We ran PBEsol on rhombohedral LiSbS2 [R-3m] and found that its elastic Debye temperature is 332.9 K. We ran PBE+D3(BJ) on monoclinic ordered W0.5Mo0.5S1.5Se0.5 [Pm] and found that its volume is 18.0 Å³/atom. When zinc-blende AlP [F-43m] (+1.5% biaxial strain in the (001) plane) is calculated with HSE06, the calculated band gap is 2.23 eV. Experimentally, unstrained AlP (zinc blende, F-43m) has a band gap of 2.43 eV (298 K). We ran LDA on trigonal ScGe2SbTe5 [P3m1] (-3% (0001) biaxial strain) and found that its volume is 26.8 Å³/atom. We ran r2SCAN on GeSi3O8 [C2/m] and found that its lowest optical phonon at the zone centre (negative if imaginary) is 215.4 cm⁻¹, its mean electronic relative permittivity is 3.427 and its long-wavelength refractive index (mean over directions) is 1.851. When Zn2ZrTiO6 [C2/m] (+2% biaxial strain in the (001) plane) is calculated with PBE (remark: doubtful), the hole mass (harmonic mean over directions) is 1.940 m_e. We ran LDA on trigonal HfMoSe3Te [P3m1] and found that its density of states within about 0.2 eV of the Fermi level is 0.412 states/eV per atom. We ran PBEsol on Pb2HfZrO6 [I4mm] and found that its mean electron effective mass is 0.32 m_e. When tetragonal SrMnSbF [P4/nmm] (+3% strain applied along the [001] axis) is calculated with PBEsol, the largest spin moment on one atom is 3.513 μB, the energy relative to the unstrained cell is 2.062 meV/atom and the uniaxial stress, positive in tension is 1.161 GPa. When trigonal TaWGe [P3m1] is calculated with PET-OMAD-S (machine-learned potential), the shear modulus (Hill average) is 59.41 GPa, the Young's modulus (Hill average) is 159.1 GPa, the elastic constant C11 is 236.0 GPa, the elastic constant C12 is 101.6 GPa, the elastic constant C13 is 133.2 GPa and the elastic constant C33 is 291.0 GPa. When monoclinic YSc2Ga3N6 [C2/m] is calculated with MS2, the calculated band gap is 0.00 eV. We ran LDA on trigonal HfSiC2 [P3m1] and found that its calculated smallest direct gap is 0.885 eV. We ran EAM (force field) on orthorhombic Ni2AuAg [Pmm2] (-3% strain applied along the [100] axis) and found that its energy relative to the unstrained cell is 5.192 meV/atom and its uniaxial stress, positive in tension is -4.063 GPa. We ran PBEsol on hexagonal MnS [P6_3/mmc] (external pressure of 10 GPa) and found that its net magnetic moment is 0.00 μB/atom. When GeSi2 [Cm] (-0.75% biaxial strain in the (001) plane) is calculated with GFN1-xTB (tight binding), the calculated smallest direct gap is 0.471 eV. We ran PBEsol on rhombohedral GaAlO3 [R3c] (+1.2% (0001) biaxial strain) and found that its energy relative to the unstrained cell is 3.901 meV/atom and its mean in-plane stress, positive in tension is 5.977 GPa.